r²SCAN predicts that an O atom (bonded to 1 In and 3 Zn; 3.06 Å from the defect) at interstitial H (charge -1; as H on metal; nearest metals In at 1.9 Å, In at 1.9 Å, Zn at 2.9 Å, Ga at 3.1 Å and Zn at 3.7 Å) in amorphous InGaZnO4 cooled from the melt at 270 K/ps (remark: not checked against measurements; a learned potential made the glass; usually not the lowest form at this charge; without the cell's charged background, about 0.2 eV higher per unit of positive charge; with the core hole its sign may differ) has an O 1s binding energy shift in the initial-state approximation, relative to the O mean in the pristine film of 0.25 eV and an O 1s binding energy shift without final-state effects, relative to the same atom in the absence of the defect of -0.15 eV.